DFT-r2SCAN gives a Zn atom (bonded to 4 O; 2.68 Å from the defect) at an O vacancy holding two H (charge +2; as one H on metal and a hydroxyl; the missing O was bonded to 2 In and 1 Zn; nearest metals In at 2.1 Å, In at 2.1 Å, Zn at 2.6 Å, Zn at 3.6 Å and Zn at 3.6 Å) in amorphous InGaZnO4 of low density (5.53 g/cm³) (remark: not checked against measurements; a learned potential made the glass; without the cell's charged background, about 0.2 eV higher per unit of positive charge; with the core hole its sign may differ) a Zn 1s XPS binding energy shift (initial-state approximation) referenced to the mean of all Zn sites in the defect-free film of 0.52 eV and a defect-induced initial-state shift in the Zn 1s binding energy of the same atom of 0.15 eV.